{"compound": "zinc oxide", "system": "Sn-for-Zn substitution, charge +1, spin 1/2, about C3v symmetry, nucleus: Sn with 4 O at 2.01 to 2.02 Å, part of the defect and with the most spin", "method": "HSE06", "remark": "probably depends on the cell's size; the isotropic part lacks core polarization", "principal ¹¹⁹Sn hyperfine value (smallest in size) [MHz]": -8637, "principal ¹¹⁹Sn hyperfine value (middle in size) [MHz]": -8637, "principal ¹¹⁹Sn hyperfine value (largest in size) [MHz]": -8640}
{"compound": "the gas-phase dissociative electron attachment e⁻ + Zr(SiH3)Cl3 → Zr(SiH3)Cl2⁻ + Cl", "method": "r2SCAN-D4//ωB97X-D3(BJ)", "remark": "not checked against measurements", "thermochemical threshold energy at 0 K [eV]": 3.36}
{"compound": "absorbed moisture (a single H2O, molecular or as two -OH groups) in amorphous indium-gallium-zinc oxide with a metal atom ratio of 1:3:2", "system": "at a site beside a void where it rests at charge 0 as two hydroxyls, with O bonded to Ga at 1.86 Å, Zn at 1.94 Å, and O bonded to Ga at 1.87 Å", "method": "HISS", "remark": "a learned potential made the glass; not checked against measurements, and a related check on crystals missed; one site in one model", "energy as two hydroxyls less that as the whole molecule [eV]": -0.21}
{"compound": "ZrHF3 → ZrF3 + H (gas phase)", "method": "CCSD(T)//ωB97X-D3(BJ)", "remark": "not checked against measurements", "bond dissociation energy at 0 K [eV]": 3.15}
{"compound": "Mg-Hf codoped zincblende AlN with 25% and 25% of the cations replaced, respectively", "system": "stress-free, one quasi-random Al24Mg12Hf12N48 cell", "method": "PBEsol", "remark": "not checked against measurements", "lattice constant a [Å]": 4.594}
{"compound": "fully strained Al0.25Ga0.75As epilayer on GaAs(001)", "system": "Al atom (bonded to 4 As at 2.45 Å; 6.4 Å into the Al0.25Ga0.75As from the interface) in a stack", "method": "PBEsol ΔSCF on HSE06 geometries", "remark": "atoms' shifts narrowly missed their lab check; one small model of the interface; the alloy is an ordered stand-in; the frozen core made Al's shifts 12% off in test molecules", "core-level Al 2p binding-energy shift (relative to the mean line inside the Al0.25Ga0.75As) [eV]": 0.00, "initial-state part of the Al 2p shift (relative to the mean line inside the Al0.25Ga0.75As) [eV]": 0.00, "final-state (screening) part of the Al 2p shift (relative to the mean line inside the Al0.25Ga0.75As) [eV]": 0.00}
{"compound": "hydrogen adatom on chlorine-precovered ruthenium (0001) (5.9 × 10¹⁴ Cl atoms/cm²)", "system": "1.02 nm² cell", "method": "RPBE//rev-vdW-DF2", "remark": "the same calculation in rev-vdW-DF2 missed its lab check on clean surfaces", "formation energy (against H2(g)) [eV]": -0.26, "change in adsorption energy from the clean surface (positive if weaker) [eV]": 0.21}
{"compound": "AlN(0001) with NH3 adsorbed on a quarter of the first-layer Al atoms and NH2 on all the others", "method": "r2SCAN ΔSCF on r2SCAN+rVV10 geometries", "remark": "its lab check passed, but had no case like this; the slab has an unscreened polarization field", "core-level N 1s binding energy (interior line, about 6 Å deep, from the vacuum level, calibrated to one measured line) [eV]": 400.70}
{"compound": "pristine W(110)", "system": "reaction Ru(tmm)(CO)3 → Ru(tmm)(CO)2* + CO* (Ru(tmm)(CO)3 = tricarbonyl(trimethylenemethane)ruthenium) at a full inhibitor layer of butanethiol (bound by BuSH → C4H9* + S* + ½ H2; 2.7 per nm²), 1.48 nm² cell", "method": "r2SCAN+rVV10", "remark": "not checked against measurements; the inhibitors move aside, over an unknown barrier", "transition-state energy (relative to the separated reactants) [eV]": 0.03, "activation barrier (from the adsorbed state) [eV]": 0.62, "shift of the transition-state energy by the inhibitor (inhibited less uninhibited surface, each at its best site) [eV]": 5.76, "reaction energy (from the separated reactants to the adsorbed products) [eV]": -0.97}
{"compound": "a 4-atom Cu cluster on bare monoclinic HfO2(-111)", "system": "unreacted with the surface", "method": "rev-vdW-DF2", "remark": "the same calculation in r2SCAN+rVV10 missed its lab check", "energy of the heaped or upright form less the flat-lying form [eV]": 0.11}
{"compound": "gas-phase oxidative addition CoCp(CO) + SiH4 → CoH(SiH3)Cp(CO)", "method": "collision-limit rate theory on CCSD(T)//ωB97X-D3(BJ)", "remark": "the same calculation in ωB97M-V missed its lab check on rates; no saddle was found, and the real rate may be far lower; a large T1 diagnostic; needs a change of spin, so may be far slower; may be far slower at low pressure", "log10 of an upper bound on the rate constant in cm³ molecule⁻¹ s⁻¹ (100 °C, singlet path, high-pressure limit)": -9.4, "log10 of an upper bound on the rate constant in cm³ molecule⁻¹ s⁻¹ (200 °C, singlet path, high-pressure limit)": -9.3, "log10 of an upper bound on the rate constant in cm³ molecule⁻¹ s⁻¹ (300 °C, singlet path, high-pressure limit)": -9.3, "log10 of an upper bound on the rate constant in cm³ molecule⁻¹ s⁻¹ (400 °C, singlet path, high-pressure limit)": -9.2}
{"compound": "In2O3 (amorphous)", "system": "In atom (bonded to 5 O; 2.74 Å from the defect) at an O vacancy holding one H (charge +1; as H on metal; the missing O was bonded to 3 In; nearest metals In at 1.6 Å, In at 2.2 Å, In at 2.4 Å, In at 3.1 Å and In at 3.8 Å)", "method": "r2SCAN", "remark": "not checked against measurements; a learned potential made the glass; includes a lasting rearrangement of the glass; without the cell's charged background, about 0.2 eV higher per unit of positive charge; with the core hole its sign may differ", "initial-state In 1s binding-energy shift (relative to its element's mean in the defect-free film) [eV]": -0.15, "initial-state In 1s binding-energy shift (relative to the same atom without the defect) [eV]": -0.16}
{"compound": "α-cristobalite SiO2(101) with 4.9 single silanols per nm²", "system": "O atom (in C4H13HfN2O; bonded to H and Hf; accepting an H bond from O) of the adsorbed product of the step O-Hf(C5H5)(NMe2)2* + H2O → O-Hf(NMe2)2(OH)* + CpH (earlier: HfCp(NMe2)3 binds at O-H and loses NMe2 as HNMe2), coverage 0.61 per nm²", "method": "HSE06 ΔSCF on r2SCAN+rVV10 geometries", "remark": "its lab check passed, but had no case like this; the product may have lower forms", "core-level O 1s binding energy (from the vacuum level of the adsorbate-free surface, calibrated to one measured line) [eV]": 537.47, "core-level O 1s binding-energy shift (relative to the substrate's own line) [eV]": -0.48}
{"compound": "amorphous Ga-Zn-O with Ga:Zn = 1:2", "system": "Zn atom (bonded to 4 O at 1.92 to 2.09 Å), defect-free, quenched sample 2", "method": "r2SCAN", "remark": "such values missed their lab check; a learned potential made the glass", "quadrupole coupling C_Q of ⁶⁷Zn [MHz]": 22.2, "field-gradient asymmetry η": 0.74}
{"compound": "single Zr atom on free-standing ML h-BN with an B-rich 5-7 tilt grain boundary (B-B bonds, misorientation 21.8°)", "system": "where it lands from above", "method": "r2SCAN+rVV10", "Bader charge of Zr [e]": 0.61, "Hirshfeld moment of Zr [μB]": 2.86, "net spin moment [μB]": 4, "shortest Zr-N distance [Å]": 2.45, "shortest Zr-B distance [Å]": 2.52}
{"compound": "a-InGaZnO (In:Ga:Zn = 5:1:3)", "system": "Zn atom (bonded to 4 O at 1.93 to 2.00 Å), defect-free, quenched sample 1", "method": "LAK on r2SCAN geometries", "remark": "such values missed their lab check; a learned potential made the glass", "quadrupole coupling C_Q of ⁶⁷Zn [MHz]": -16.7}
{"compound": "khatyrkite (copper dialuminide)", "system": "Ge-for-Cu substitution", "method": "r2SCAN", "remark": "not checked against measurements", "relaxation volume [Å³]": 8.2, "slope of the formation energy with tensile biaxial strain in the (001) plane [meV/%]": -26, "slope of the formation energy with tensile strain under uniaxial stress along [100] [meV/%]": -8}
{"compound": "anatase TiO2 with 1 In for Ti and 1 P for Ti in 8 formula units", "system": "lowest arrangement found, stress-free, space group Cm", "method": "r2SCAN+rVV10", "remark": "not checked against measurements", "mean bond length of Ti [Å]": 1.933, "shortest bond of Ti [Å]": 1.796, "effective coordination number of Ti": 5.7, "largest displacement of Ti from its ideal site [Å]": 0.17, "mean bond length of In [Å]": 2.139, "shortest bond of In [Å]": 2.020}
{"compound": "a-InGaZnO (In:Ga:Zn = 5:1:6)", "system": "In atom (bonded to 6 O; to 5 O without the defect; 2.75 Å from the defect) at interstitial H (charge -1; as a hydroxyl; nearest metals Zn at 2.4 Å, Zn at 2.5 Å, Zn at 2.5 Å, Ga at 2.7 Å and In at 2.8 Å)", "method": "HSE06 on r2SCAN geometries", "remark": "such values missed their lab check, which had only other elements; a learned potential made the glass; it may ionize in a larger cell; metals trap two of the electrons, and in HSE06 such forms are almost never as stable as charge +1; includes a lasting rearrangement of the glass", "quadrupole coupling C_Q of ¹¹⁵In [MHz]": -157}
{"compound": "TS3 for Ge–O cleavage by HCl in the GeO2 cluster model GeCl(OH)2-OGeH3 in aqueous solution", "system": "3 further explicit waters, etchant at 1 mol/L, its parts already together, associative path; at this point: Ge-O breaks", "method": "ωB97M-V/SMD//B3LYP-D4", "Ge-O Wiberg bond order (bond to the leaving group)": 0.17, "intrinsic atomic orbital charge on the central Ge [e]": 1.43, "intrinsic atomic orbital charge on the leaving O [e]": -0.83}
{"compound": "hydrogen-terminated Si(110) surface", "system": "reaction GeH2(g) + H* → GeH3* (insertion in a surface bond) at a surface Si atom, 1.25 nm² cell", "method": "r2SCAN+rVV10", "length of the new Ge-Si bond in the product [Å]": 2.40, "length of the new Ge-H bond in the product [Å]": 1.52}
{"compound": "β-silicon nitride", "system": "C-for-Si substitution, in its lowest form at each charge", "method": "HSE06", "remark": "not checked against measurements", "transition level above valence band (+1/0) [eV]": 0.41, "pressure coefficient of the transition level's height above the valence band (+1/0) [meV/GPa]": -41, "pressure coefficient of the transition level's depth below the conduction band (+1/0) [meV/GPa]": 55}
{"compound": "clean InP(001)-(2×4) with surface heterodimers", "system": "neutral Zn atom on In's site, 2.77 nm² cell", "method": "r2SCAN+rVV10", "remark": "includes a rearrangement of the surface", "mean length of the Zn atom's bonds to the host (in the second atomic layer (a fourfold site next to one cation)) [Å]": 2.35}
{"compound": "ZrPtSi", "space_group": "Pnma", "system": "r2SCAN structure, axes b < a < c", "method": "r2SCAN", "product ρλ of resistivity and mean free path (constant mean free path, along a) [×10⁻¹⁶ Ω m²]": 176, "product ρλ of resistivity and mean free path (constant mean free path, along b) [×10⁻¹⁶ Ω m²]": 101, "product ρλ of resistivity and mean free path (constant mean free path, along c) [×10⁻¹⁶ Ω m²]": 152, "product ρλ of resistivity and mean free path (constant mean free path, from the conductivity's mean over directions) [×10⁻¹⁶ Ω m²]": 136}
{"compound": "ruthenium aluminide", "space_group": "Pm-3m", "system": "free-standing (110) slab, 2.95 nm thick,, 14 atomic layers, with 7.9 H atoms/nm² adsorbed in an ordered layer on the top face", "method": "RPBE on rescaled r2SCAN geometries", "remark": "not checked against measurements", "adsorption energy per H atom (against ½ H2, negative if bound, without zero-point energy) [eV]": -0.58}
{"compound": "Mg_Ga defect near the interface between amorphous Al2O3 and the amorphous InGa3Zn2O8 beneath it", "system": "2.3 Å into the amorphous InGa3Zn2O8 from interface 1", "method": "HISS", "remark": "one site in one model; the same calculation in HSE06 missed its lab check", "transition level above valence band of amorphous InGa3Zn2O8 (0/-1) [eV]": 1.54}
{"compound": "first transition state in the aqueous cleavage of the Si-O bond of Si(CH(CH3)2)(OH)2-OSiH3 (a cluster model of a low-k film or a silane's monolayer) by HF", "system": "3 further explicit waters, etchant at 1 mol/L, associative path; at this point: Si-F forms and H transfer", "method": "ωB97M-V/SMD//B3LYP-D4", "Si-O Wiberg bond order (bond to the leaving group)": 0.61, "intrinsic atomic orbital charge on the central Si [e]": 1.79, "intrinsic atomic orbital charge on the leaving O [e]": -1.04, "Si-F Wiberg bond order (forming bond)": 0.24}
{"compound": "corundum (aluminum oxide)", "system": "Re-for-Al substitution", "method": "DD-RSH-CAM", "remark": "spin-orbit coupling matters here, and is left out; less sure for a partly filled d or f shell; the host's gap may be too wide", "transition level above valence band (+3/+2) [eV]": 2.02, "transition level below conduction band (+3/+2) [eV]": 7.96, "transition level above valence band (+2/+1) [eV]": 2.81, "transition level below conduction band (+2/+1) [eV]": 7.17, "transition level above valence band (+1/0) [eV]": 5.97, "transition level below conduction band (+1/0) [eV]": 4.01}
{"compound": "isolated Ar⁰–Br⁰ atom pair", "system": "lowest electronic state found, the interaction energy over the bare nuclei's repulsion", "method": "scalar-relativistic r2SCAN", "remark": "not checked against measurements", "screening function (0.2 Å apart)": 0.255, "screening function (0.25 Å apart)": 0.195, "screening function (0.3 Å apart)": 0.152, "screening function (0.35 Å apart)": 0.122, "screening function (0.4 Å apart)": 0.101, "screening function (0.45 Å apart)": 0.0829}
{"compound": "Ga2O3 (amorphous)", "system": "O atom (neighbours Ga at 1.85 Å (which has 4 O), Ga at 1.89 Å (5 O), Ga at 2.04 Å (5 O); 2.37 Å from the defect) at an O vacancy (charge +2; the missing O was bonded to 3 Ga; nearest metals Ga at 2.1 Å, Ga at 2.1 Å, Ga at 2.3 Å, Ga at 2.7 Å and Ga at 3.1 Å)", "method": "LAK ΔSCF on r2SCAN geometries", "remark": "not checked against measurements; a learned potential made the glass; without the cell's charged background, about 0.2 eV higher per unit of positive charge", "core-level O 1s binding-energy shift (relative to its element's mean in the defect-free film) [eV]": 0.23}
{"compound": "Ge (Fd-3m) substitutionally doped with 1.4×10²¹ cm⁻³ Al (3.12 at.%)", "system": "periodic array of neutral dopants, at the undoped r2SCAN lattice, no spin-orbit coupling, conduction band edge taken at L", "method": "HSE06 on r2SCAN geometries", "remark": "this method missed its lab check", "rise of the absorption edge [eV]": 0.847, "optical effective mass of the holes [m_e]": 0.319, "unscreened plasma energy [eV]": 2.43}
{"compound": "a parallel bilayer of InSe midway between AbbA BccB and AbbA CaaC stacking", "system": "at +1% biaxial strain, sites lettered from the bottom, anions in capitals", "method": "optB86b-vdW", "remark": "not checked against measurements; sensitive to the choice of valence shells", "energy relative to AbbA BccB stacking [meV per unit cell]": 21.47, "interlayer spacing between the facing atomic planes [Å]": 3.132}